Computed values

Calculations on one impact of a neutral 25 eV Ar atom on α-quartz SiO2(0001) with 9.7 geminal silanols per nm², after 6.3 exchanges per nm² of OH for F (incident along the normal, aimed at a point 0.1 Å from the highest Si atom, on a line that passes 1.10 Å from F 0.1 Å above the top and 1.50 Å from O 0.4 Å below the top, slab at 0 K, depths below the host's highest atom, negative above it) with r²SCAN molecular dynamics (remark: one trajectory, not a mean) yield a projectile depth after 1.2 fs of -3.20 Å, a projectile depth after 7.1 fs of -2.55 Å, a projectile depth after 13 fs of -1.91 Å, a projectile depth after 20.4 fs of -1.19 Å, a projectile depth after 30.4 fs of -0.54 Å and a projectile depth after 54.1 fs of -0.38 Å. With DFT (r2SCAN), we obtain for Ba replacing Hf next to Cu at an interstitial site in monoclinic hafnium oxide (space group P2_1/c) (charge -3, atom: Ba with 7 O at 2.39 to 2.63 Å and 1 Cu at 2.97 Å, part of the defect) a net Bader charge on Ba in the ground state of 1.54 e.